Calculated properties

Formula & Symmetry & Functional & Result \\
\hline
intermetallic FeCu$_{2}$Ga$_{4}$ & I4/mmm, #139 & PET-OMat-S (machine-learned potential) & Hill shear modulus 43.60 GPa; VRH Young's modulus 115.0 GPa; elastic stiffness constant C$_{11}$ 182.2 GPa; elastic stiffness constant C$_{12}$ 35.66 GPa; elastic stiffness constant C$_{13}$ 91.14 GPa; elastic stiffness constant C$_{33}$ 159.1 GPa \\
intermetallic BaAgIn$_{6}$ & P4/mmm, #123 & PET-OMat-S (machine-learned potential) & Hill shear modulus 14.60 GPa; VRH Young's modulus 38.54 GPa; elastic stiffness constant C$_{11}$ 51.41 GPa; elastic stiffness constant C$_{12}$ 21.40 GPa; elastic stiffness constant C$_{13}$ 30.65 GPa; elastic stiffness constant C$_{33}$ 55.13 GPa \\
Mg4Cu4Sn3Sb & P-43m & PET-OMAD-S (machine-learned potential) & Hill shear modulus 37.47 GPa; VRH Young's modulus 95.18 GPa; highest Γ-point phonon frequency of the simulation cell 242.8 cm-1; excess enthalpy over a mechanical mixture of F$\bar{4}$3m MgCuSn and F$\bar{4}$3m MgCuSb -1.126 meV atom⁻¹; Poisson's ratio (Voigt–Reuss–Hill average) 0.270; polycrystalline longitudinal elastic wave velocity v$_{l}$ 4.482 km/s \\
BeCdSn$_{2}$As$_{4}$ (beryllium cadmium tin arsenide) & I$\bar{4}$, #82 & PET-OMat-S+D3(BJ) (machine-learned potential) & Hill shear modulus 27.92 GPa; VRH Young's modulus 72.41 GPa; elastic stiffness constant C$_{11}$ 81.38 GPa; elastic stiffness constant C$_{12}$ 49.00 GPa; elastic stiffness constant C$_{13}$ 46.44 GPa; elastic stiffness constant C$_{33}$ 87.80 GPa \\
intermetallic YPtSn & P6$_{3}$mc, #186 & SevenNet-l3i5 (machine-learned potential) & Hill shear modulus 31.86 GPa; VRH Young's modulus 85.66 GPa; elastic stiffness constant C$_{11}$ 161.0 GPa; elastic stiffness constant C$_{12}$ 107.4 GPa; elastic stiffness constant C$_{13}$ 60.81 GPa; elastic stiffness constant C$_{33}$ 99.18 GPa \\
intermetallic BaIn$_{2}$AgZn & I4mm, #107 & SevenNet-l3i5 (machine-learned potential) & Hill shear modulus 11.79 GPa; VRH Young's modulus 32.09 GPa; elastic stiffness constant C$_{11}$ 51.26 GPa; elastic stiffness constant C$_{12}$ 24.92 GPa; elastic stiffness constant C$_{13}$ 35.45 GPa; elastic stiffness constant C$_{33}$ 59.42 GPa \\
Ga$_{4}$AlP$_{3}$NSb & Cm, #8 & PET-MAD-S 1.6 (machine-learned potential) & Hill shear modulus 48.57 GPa; VRH Young's modulus 121.3 GPa; highest Γ-point phonon frequency of the simulation cell 651.3 cm-1; Poisson's ratio (Voigt–Reuss–Hill average) 0.249; polycrystalline longitudinal elastic wave velocity v$_{l}$ 5.652 km/s; polycrystalline shear wave velocity 3.267 km/s \\
intermetallic Zr$_{6}$GaAl & P$\bar{6}$m2, #187 & PET-OMat-S (machine-learned potential) & Hill shear modulus 46.25 GPa; VRH Young's modulus 119.7 GPa; elastic stiffness constant C$_{11}$ 151.1 GPa; elastic stiffness constant C$_{12}$ 75.64 GPa; elastic stiffness constant C$_{13}$ 64.22 GPa; elastic stiffness constant C$_{33}$ 162.8 GPa \\
ZrTiBSe & P-6m2 & MACE-MPA-0 (machine-learned potential) & Hill shear modulus 86.30 GPa; VRH Young's modulus 216.1 GPa; elastic stiffness constant C$_{11}$ 244.8 GPa; elastic stiffness constant C$_{12}$ 79.12 GPa; elastic stiffness constant C$_{13}$ 103.9 GPa; elastic stiffness constant C$_{33}$ 244.3 GPa \\
Mg$_{4}$Mn$_{4}$Sn$_{3}$Ge (magnesium manganese tin germanide) & I4mm, #107 & PET-OMat-S (machine-learned potential) & Hill shear modulus 26.24 GPa; VRH Young's modulus 66.24 GPa; elastic stiffness constant C$_{11}$ 93.62 GPa; elastic stiffness constant C$_{12}$ 9.77 GPa; elastic stiffness constant C$_{13}$ 27.42 GPa; elastic stiffness constant C$_{33}$ 106.1 GPa \\
Hg4S3Te & Cm & PET-OMat-S (machine-learned potential) & Hill shear modulus 12.64 GPa; VRH Young's modulus 34.46 GPa; Poisson's ratio (Voigt–Reuss–Hill average) 0.363; polycrystalline longitudinal elastic wave velocity v$_{l}$ 2.845 km/s; polycrystalline shear wave velocity 1.319 km/s; Θ$_{D}$ (elastic) 143.4 K \\
Li2MgSnSe4 & P2/m & DFT (PBEsol) & Hill shear modulus 27.87 GPa; VRH Young's modulus 68.95 GPa; Poisson's ratio (Voigt–Reuss–Hill average) 0.237; polycrystalline longitudinal elastic wave velocity v$_{l}$ 4.104 km/s; polycrystalline shear wave velocity 2.409 km/s; Θ$_{D}$ (elastic) 290.8 K \\
Hg4SSe2Te & I-42m & Stillinger-Weber (force field) & Hill shear modulus 18.57 GPa; VRH Young's modulus 49.85 GPa; elastic stiffness constant C$_{11}$ 71.20 GPa; elastic stiffness constant C$_{12}$ 43.26 GPa; elastic stiffness constant C$_{13}$ 43.42 GPa; elastic stiffness constant C$_{33}$ 70.96 GPa \\
Ga$_{3}$Al$_{2}$P$_{3}$N$_{2}$ & R3m, #160 & DFT (PBEsol) & Hill shear modulus 53.31 GPa; VRH Young's modulus 136.9 GPa; elastic stiffness constant C$_{11}$ 176.1 GPa; elastic stiffness constant C$_{12}$ 68.34 GPa; elastic stiffness constant C$_{13}$ 57.17 GPa; elastic stiffness constant C$_{33}$ 240.3 GPa \\
KTaSe$_{2}$ (potassium tantalum selenide) & P$\bar{6}$m2, #187 & PET-OMat-S+D3(BJ) (machine-learned potential) & Hill shear modulus 45.76 GPa; VRH Young's modulus 113.1 GPa; elastic stiffness constant C$_{11}$ 139.8 GPa; elastic stiffness constant C$_{12}$ 48.63 GPa; elastic stiffness constant C$_{13}$ 33.87 GPa; elastic stiffness constant C$_{33}$ 132.6 GPa \\
PbCdSn$_{2}$S$_{4}$ (lead cadmium tin sulfide) & P2/m, #10 & DFT (PBEsol) & Hill shear modulus 27.33 GPa; VRH Young's modulus 71.82 GPa; Poisson's ratio (Voigt–Reuss–Hill average) 0.314; polycrystalline longitudinal elastic wave velocity v$_{l}$ 4.055 km/s; polycrystalline shear wave velocity 2.112 km/s; Θ$_{D}$ (elastic) 246.7 K \\
Cd2SnSe4 & I-42m & PET-OMat-S (machine-learned potential) & Hill shear modulus 12.01 GPa; VRH Young's modulus 30.67 GPa; elastic stiffness constant C$_{11}$ 31.82 GPa; elastic stiffness constant C$_{12}$ 14.31 GPa; elastic stiffness constant C$_{13}$ 20.40 GPa; elastic stiffness constant C$_{33}$ 35.52 GPa \\
Mg$_{6}$SnPbNF & F$\bar{4}$3m, #216 & DFT (PBEsol) & Hill shear modulus 33.30 GPa; VRH Young's modulus 84.56 GPa; elastic stiffness constant C$_{11}$ 104.5 GPa; elastic stiffness constant C$_{12}$ 39.50 GPa; elastic stiffness constant C$_{44}$ 33.83 GPa; Poisson's ratio (Voigt–Reuss–Hill average) 0.270 \\
Zn3Be3Se5Te & P3m1 & PET-OMAD-S (machine-learned potential) & Hill shear modulus 34.55 GPa; VRH Young's modulus 88.16 GPa; elastic stiffness constant C$_{11}$ 115.8 GPa; elastic stiffness constant C$_{12}$ 41.68 GPa; elastic stiffness constant C$_{13}$ 35.52 GPa; elastic stiffness constant C$_{33}$ 133.1 GPa \\
NaLiBe2P2 & P-3m1 & PET-OMAD-S (machine-learned potential) & Hill shear modulus 39.59 GPa; VRH Young's modulus 94.94 GPa; elastic stiffness constant C$_{11}$ 188.4 GPa; elastic stiffness constant C$_{12}$ 45.76 GPa; elastic stiffness constant C$_{13}$ 19.18 GPa; elastic stiffness constant C$_{33}$ 44.98 GPa \\
HfNiPtPd & Pmmm & SevenNet-l3i5 (machine-learned potential) & Hill shear modulus 62.17 GPa; VRH Young's modulus 168.1 GPa; Poisson's ratio (Voigt–Reuss–Hill average) 0.352; polycrystalline longitudinal elastic wave velocity v$_{l}$ 4.316 km/s; polycrystalline shear wave velocity 2.064 km/s; Θ$_{D}$ (elastic) 278.2 K \\
Ti$_{2}$PtSi$_{2}$ (titanium platinum silicide) & Immm, #71 & PET-OMat-S (machine-learned potential) & Hill shear modulus 80.96 GPa; VRH Young's modulus 208.4 GPa; Poisson's ratio (Voigt–Reuss–Hill average) 0.287; polycrystalline longitudinal elastic wave velocity v$_{l}$ 5.965 km/s; polycrystalline shear wave velocity 3.258 km/s; Θ$_{D}$ (elastic) 437.6 K \\
LaCu2P2 & I4/mmm & PET-OMat-S (machine-learned potential) & Hill shear modulus 40.95 GPa; VRH Young's modulus 107.4 GPa; elastic stiffness constant C$_{11}$ 182.9 GPa; elastic stiffness constant C$_{12}$ 48.48 GPa; elastic stiffness constant C$_{13}$ 64.58 GPa; elastic stiffness constant C$_{33}$ 134.4 GPa \\
Rb$_{2}$K$_{2}$OBr$_{2}$ & I4/mmm, #139 & DFT (PBEsol) & Hill shear modulus 8.29 GPa; VRH Young's modulus 21.28 GPa; elastic stiffness constant C$_{11}$ 36.93 GPa; elastic stiffness constant C$_{12}$ 7.19 GPa; elastic stiffness constant C$_{13}$ 7.09 GPa \\
copper germanium selenide (Cu$_{2}$GeSe$_{3}$) & P31m, #157 & PET-OMat-S (machine-learned potential) & Hill shear modulus 14.27 GPa; VRH Young's modulus 39.59 GPa; elastic stiffness constant C$_{11}$ 78.68 GPa; elastic stiffness constant C$_{12}$ 58.37 GPa; elastic stiffness constant C$_{13}$ 37.54 GPa; elastic stiffness constant C$_{33}$ 100.8 GPa \\
B$_{8}$P$_{5}$Sb$_{3}$ & Pm, #6 & PET-OMAD-S (machine-learned potential) & Hill shear modulus 107.2 GPa; VRH Young's modulus 255.0 GPa; Poisson's ratio (Voigt–Reuss–Hill average) 0.190; empirically estimated Vickers hardness 16.19 GPa; polycrystalline longitudinal elastic wave velocity v$_{l}$ 7.794 km/s; polycrystalline shear wave velocity 4.824 km/s \\
In3Ga2P2Sb3 & R3m & DFT (PBEsol) & Hill shear modulus 24.89 GPa; VRH Young's modulus 64.42 GPa; elastic stiffness constant C$_{11}$ 85.06 GPa; elastic stiffness constant C$_{12}$ 36.48 GPa; elastic stiffness constant C$_{13}$ 30.83 GPa; elastic stiffness constant C$_{33}$ 104.0 GPa \\
Sr$_{4}$Mg$_{2}$SbAs$_{3}$ & Cm, #8 & PET-OMat-S (machine-learned potential) & Hill shear modulus 23.11 GPa; VRH Young's modulus 57.37 GPa; highest Γ-point phonon frequency of the simulation cell 257.8 cm-1; excess enthalpy over a mechanical mixture of Cmc21 Sr$_{2}$MgSb$_{2}$ and Cmc21 Sr$_{2}$MgAs$_{2}$ 3.433 meV atom⁻¹; Poisson's ratio (Voigt–Reuss–Hill average) 0.241; polycrystalline longitudinal elastic wave velocity v$_{l}$ 4.100 km/s \\
CsRbCdZnF$_{6}$ & F$\bar{4}$3m, #216 & DFT (PBEsol) & Hill shear modulus 30.37 GPa; VRH Young's modulus 79.58 GPa; highest Γ-point phonon frequency of the simulation cell 468.3 cm-1; excess enthalpy over a mechanical mixture of Fm$\bar{3}$m Rb$_{2}$CdZnF$_{6}$ and Fm$\bar{3}$m Cs$_{2}$CdZnF$_{6}$ 1.930 meV atom⁻¹; Poisson's ratio (Voigt–Reuss–Hill average) 0.310; polycrystalline longitudinal elastic wave velocity v$_{l}$ 4.532 km/s \\
InGa$_{3}$AsBi$_{3}$ & R3m, #160 & PET-OMAD-S (machine-learned potential) & Hill shear modulus 15.13 GPa; VRH Young's modulus 40.42 GPa; elastic stiffness constant C$_{11}$ 61.75 GPa; elastic stiffness constant C$_{12}$ 30.04 GPa; elastic stiffness constant C$_{13}$ 27.43 GPa; elastic stiffness constant C$_{33}$ 78.06 GPa \\
RbSnInCl$_{6}$ (rubidium tin indium chloride) & P312, #149 & HISS & Hill shear modulus 2.63 GPa; VRH Young's modulus 7.41 GPa; elastic stiffness constant C$_{11}$ 24.31 GPa; elastic stiffness constant C$_{12}$ 22.31 GPa; elastic stiffness constant C$_{13}$ 9.11 GPa; elastic stiffness constant C$_{33}$ 12.00 GPa \\
Na2HOCl & P4mm & rVV10 & Hill shear modulus 15.53 GPa; VRH Young's modulus 39.45 GPa; elastic stiffness constant C$_{11}$ 60.97 GPa; elastic stiffness constant C$_{12}$ 35.54 GPa; elastic stiffness constant C$_{13}$ 12.66 GPa \\